Computed values

compound	case	functional	principal value of A(⁴⁷Ti) with the smallest magnitude [MHz]	principal value of A(⁴⁷Ti) with the second-largest magnitude [MHz]	largest-magnitude principal value of the ⁴⁷Ti hyperfine tensor [MHz]	core spin-polarisation contribution to the ⁴⁷Ti Fermi contact term [MHz]
rutile (titanium dioxide)	(F_O–Al_Ti) defect complex, charge +1, spin 1/2, about C1 symmetry, nucleus: Ti with 6 O at 1.86 to 2.16 Å, 2.16 Å from the atom with the most spin	DFT-HSE06	2.58	2.92	3.16	-0.92